formula; case; method; remark; stable charge state q at EF = EV (ZnO) [e]; stable charge state for the Fermi level at the ZnO conduction band minimum [e]
O vacancy in the interfacial region between an amorphous Al2O3 film and the ZnO(11-20) substrate; 2.3 Å into the ZnO from interface 1, at a site bonded to 4 Zn; HSE06; "one site in one model; shallow levels aren't counted"; 2; 0.00